Calculated properties

Crystal	System	Method	Remark	Result
Nb-substituted R3m InGaZnO4 (Ga-site fraction 6.25%, dopant density 7.7×10²⁰ cm⁻³)	Ga and Zn on separate crystal planes, periodically arranged neutral dopants, cell fixed to the undoped r2SCAN one, site point group m, spin-orbit interaction omitted	LAK on r2SCAN geometries	not checked against measurements; another form is close in energy, and other methods may prefer it	Ω_cell × rms electron–dopant matrix element Mkk′ for k and k′ 0.60 Å⁻¹ apart at 1.09 eV from the band edge 45 eV Å³
the reaction SiF3I* → SiF3* + I* on Si-terminated IrSi(011) (axes b < a < c)	-	r2SCAN+rVV10//rev-vdW-DF2	the same calculation in rev-vdW-DF2 missed its lab check	activation energy from the adsorbed reactant 0.41 eV; apparent activation energy relative to the gas-phase reactant -0.10 eV
aqueous cleavage of the Si-O bond of Si(OH)2-O in the ring Si(OH)2O(SiH2O)2 (a cluster model of strained SiO2) by F⁻	3 additional explicit water molecules, 1 M etchant, associative mechanism	ωB97M-V/C-PCM//B3LYP-D4	this method missed its lab check	G(reactant complex) − G(separated reactants) at 25 °C 8.4 kJ/mol; ΔG‡(TS1) vs. separated reactants (Si–F formation, 25 °C) 32.9 kJ/mol; ΔG of the adduct intermediate with respect to the separate reactants at 25 °C 18.6 kJ/mol; free energy of the second transition state (Si–O bond breaking) relative to the isolated reactants at 25 °C 37.8 kJ/mol; Gibbs free energy change from the separated reactants to the product complex at 25 °C 11.0 kJ/mol
intermediate of the gas-phase silylation Ir(acac)(cod) + Si2H6 → Ir(SiH3)(cod) + SiH3OC(CH3)(CHC(CH3)(O))	singlet, whose only reacting bonds are the old Ir-O and the new Ir-Si; acac: acetylacetonate, cod: 1,5-cyclooctadiene	r2SCAN-D4//ωB97X-D3(BJ)	not checked against measurements	ΔH(298 K) relative to separated reactants -73.5 kJ/mol
dissociation of adsorbed SiF3CH3 into adsorbed SiF2CH3 and F on Mo(110)	-	optB88-vdW//rev-vdW-DF2	the same calculation in rev-vdW-DF2 missed its lab check; DFT didn't follow the whole path	activation energy from the adsorbed reactant 0.38 eV; apparent activation energy relative to the gas-phase reactant -0.02 eV
bare W(110) against amorphous Si3N4 having 4.3 NH2 and 4.3 NH sites per nm²	initial uptake of MoCl5 after the inhibitor benzaldehyde (100 Pa; a full layer wherever it stays), precursor partial pressure 10 Pa	transition-state theory on r2SCAN+rVV10 (no better than guessing on published processes)	this method missed its lab check on sticking probabilities; first steps on ideal surfaces, not a film's selectivity; one patch of a glass that a learned potential made; the slab has a lower form; this approach missed its lab check on selectivity; uptake on Si3N4 may be too high; uptake on W(110) may be too high	orders of magnitude by which uptake on W(110) is faster than on Si3N4 at 250 °C 0.0; orders of magnitude by which uptake on W(110) is faster than on Si3N4 at 400 °C -0.5
β-Si3N4(0001) with 6.0 OH/nm² and 6.0 NH/nm²	reaction O-H* + HfCl4 → O-HfCl3* + HCl at a full inhibitor layer of bis(dimethylamino)dimethylsilane (bound by SiMe2(NMe2)2 + H* → SiC4H12N* + C2H7N; 2.0 per nm²), at a gas pressure of 10 Pa, in a 1.50 nm² simulation cell	transition-state theory on HSE06-D3(BJ)//r2SCAN+rVV10	not checked against measurements; the slab has a lower form; with estimated vibrations	log10(r_net / s⁻¹) per site at 150 °C, competing reactions neglected -6.8; log10(r_net / s⁻¹) per site at 250 °C, competing reactions neglected -5.7; log10(r_net / s⁻¹) per site at 350 °C, competing reactions neglected -5.0
amorphous Al2O3 film between (0001)-oriented ruthenium electrodes	O atom (bonded to 3 Al at 1.78 to 1.91 Å; 5.0 Å into the amorphous Al2O3 from the electrode's outer plane) in a stack	r2SCAN	one small model of the interface; the stack has a lower, rebuilt form	q_Bader(O) in the ground state -1.72 e; core-hole-induced increase in on-site electron occupation for bands within about 1 eV of EF 0.00